Compound & Space group & Case & Theory & Remark & Result \\
\hline
adlayer of Cp on Si-terminated tetragonal MoSi2(112) & - & supercell area of 1.65 nm² & RPBE//rev-vdW-DF2 & not checked against measurements; the surface itself rearranges & E$_{f}$ per adsorbate at 5.4 nm⁻² (average, referenced to CH$_{4}$(g) and H$_{2}$(g)) 7.46 eV \\
amorphous Al2O3 with 7.2 OH per nm² & - & reaction PH3 → PH2* + H*, 1.11 nm² cell & rev-vdW-DF2//r2SCAN+rVV10 & not checked against measurements; one patch of a glass that a learned potential made; the slab has a lower form & adsorbed-product state energy with respect to the isolated reactants (with annealing of the surface) 1.28 eV \\
H/Si(100)-(2×1) (1 ML, one H per dimer atom) & - & C atom (in C8H11O2Si; bonded to 3 H and O; one of 2 alike) of the adsorbed product of the step Si-H* + SiPh(OMe)3 → Si-SiPh(OMe)2* + MeOH, coverage 0.85 × 10¹⁴ cm⁻² & r2SCAN on r2SCAN+rVV10 geometries & the product may have lower forms & C Bader charge (ground state) 0.44 e; final-state partial charge on C from Bader analysis, including the charge of the core hole -0.58 e; extra electrons in the adsorbate's Bader volumes with the core hole relative to the ground state (overestimate of charge transfer) 0.36 \\
bare Ru(0001) & - & reaction Ru(tmm)(CO)3 → C7H5O3Ru* + H* (by C-H scission; Ru(tmm)(CO)3 = tricarbonyl(trimethylenemethane)ruthenium) at a full inhibitor layer of CF3COOH (bound by CF3COOH → C2O2F3* + ½ H2; 6.3 per nm²), 1.57 nm² cell, gas at 10 Pa & transition-state theory on optB88-vdW//r2SCAN+rVV10 & not checked against measurements; a surface atom is drawn up, over an unknown barrier; from a constrained structure, not a true saddle; the inhibitors move aside, over an unknown barrier; with estimated vibrations & log10 of the forward rate constant from the adsorbed state (s⁻¹) at 250 °C -52.9 \\
amorphous Si$_{3}$N$_{4}$ with surface densities of 4.3 NH$_{2}$ and 4.3 NH per nm² & - & reaction N-H* + Ru(PhEt)(Et-chd) → N-Ru(Et-chd)(PhEt·H)* (Ru(PhEt)(Et-chd) = (1-ethyl-1,4-cyclohexadiene)(ethylbenzene)ruthenium) at a full inhibitor layer of acetylacetone (enol) (bound by Hacac + NH2* → C5H7O2* + NH3; 3.4 per nm²), less one molecule per cell,, 10 Pa gas pressure, 1.16 nm² cell & transition-state theory on r2SCAN+rVV10 & not checked against measurements; a higher saddle may lie on the way; its edge-sharing tetrahedra may be unusually reactive; one patch of a glass that a learned potential made; the product can fall back, so it assumes a further step that takes 1 s; the slab has a lower form; with estimated vibrations & log10(r$_{net}$ / s⁻¹) per site at 150 °C, competing reactions neglected -38.3; log10(r$_{net}$ / s⁻¹) per site at 250 °C, competing reactions neglected -34.0; log10(r$_{net}$ / s⁻¹) per site at 350 °C, competing reactions neglected -31.1 \\
Si–N bond cleavage in Si(NH$_{2}$)$_{3}$-NHBH$_{2}$ (a cluster model of SiBN) by HF in aqueous solution & - & extra explicit waters: 3, etchant: 1 M, mechanism: associative & r2SCAN-D4/SMD//B3LYP-D4 & this method missed its lab check & G(reactant complex) − G(separated reactants) at 25 °C -2.8 kJ mol⁻¹; Gibbs free energy of the first transition state (Si-F bond formation) relative to the separated reactants at 25 °C 3.9 kJ mol⁻¹; free energy of intermediate 1 (adduct) at 25 °C with respect to the separated reactants -49.7 kJ mol⁻¹; G$_{rel}$ of TS2 (Si–O forming, 2 × H transfer, 25 °C, zero at isolated reactants) 9.6 kJ mol⁻¹; Gibbs free energy of the second intermediate (adduct) relative to the separated reactants at 25 °C -64.7 kJ mol⁻¹; Gibbs free energy of the third transition state (Si–N cleavage with 2 H transfers) relative to the separated reactants at 25 °C 20.9 kJ mol⁻¹ \\
gas-phase reaction BCl2(NEtMe) → BCl(NEtMe) + Cl & - & - & PBE0-D3(BJ) & not checked against measurements & bond dissociation enthalpy at 298 K 493.9 kJ mol⁻¹; reaction entropy change at 298 K, 1 bar 143 J/(mol K) \\
vapor-phase oxidative addition (OA) step Pt(PF$_{3}$)$_{3}$ + SiH$_{4}$ → PtH(SiH$_{3}$)(PF$_{3}$)$_{3}$ & - & - & ωB97X-D3(BJ) & - & ΔS$_{r}$(T = 298 K, P = 1 bar) -160.1 J/(mol K); ΔZPE_rxn 8.5 kJ mol⁻¹ \\
a-HfO$_{2}$ with a surface OH coverage of 6.7 per nm² & - & reaction O-H* + Ru(tmm)(CO)3 → O-Ru(CO)3(tmm·H)* (Ru(tmm)(CO)3 = tricarbonyl(trimethylenemethane)ruthenium) at a full inhibitor layer of (dimethylamino)trimethylsilane (bound by SiMe3(NMe2) + H* → SiC3H9* + C2H7N; 2.5 per nm²), less one molecule per cell,, surface cell area 1.19 nm² & rev-vdW-DF2//r2SCAN+rVV10 & not checked against measurements; one patch of a glass that a learned potential made & E$_{TS}$ relative to the separated reactants 1.26 eV; activation energy E$_{a}$ referenced to the adsorbed state 1.93 eV; inhibitor-induced shift in transition-state energy (inhibited minus uninhibited surface, each at its best site) 0.73 eV; energy of the adsorbed products relative to the separated reactants 0.08 eV \\
α-quartz silica & P3$_{2}$21 & pair made of oxygen-site sulfur and hydrogen in an interstitial position, charge -1, atom: S with 2 Si at 2.02 to 2.40 Å, part of the defect & r2SCAN ΔSCF & such values missed their lab check, which had only other elements & S 2p XPS chemical shift vs. S on the O site (q = 0) -2.53 eV; S 2p initial-state CLS vs. S_O (q = 0) -2.35 eV; final-state relaxation contribution to the S 2p BE shift (reference: S on the O sublattice at charge 0) -0.18 eV \\
SiC & P63mc & 4H polytype, in tension along [2-1-13], other stresses relaxed & r2SCAN & - & true stress at 1% elongation 5.13 GPa; true stress at 2.5% elongation 12.4 GPa; true stress at 5% elongation 23.4 GPa; true stress at 7.5% elongation 32.8 GPa; true stress at 10% elongation 40.4 GPa; true stress at 12.5% elongation 46.2 GPa \\
Ti(NH)F$_{2}$* fragmentation step giving TiF$_{2}$* + NH* on a TiN(100) slab with an N/Ti mixed termination & - & - & rev-vdW-DF2 & this method puts whole depositions too far uphill & reaction energy with each species adsorbed separately 1.77 eV \\